Task: estimate the result of a mean-field microkinetic model on rev-vdW-DF2 (worse than guessing on published processes) for thermal ALD of Ru on Ru(0001) using Ru(tmm)(CO)3 and HCOOH (doses: 10 Pa for 2 s then 100 Pa for 10 s, with 5 s purges, tmm: trimethylenemethane) (remark: this model missed its lab check; the model has no sink for the precursor's carbon, so any that stays limits growth; self-limited growth; the precursor alone deposits more if its residues can form a compound).
Answer: net number of Ru atoms deposited per unit area per cycle at 400 °C 5.2 atoms/nm²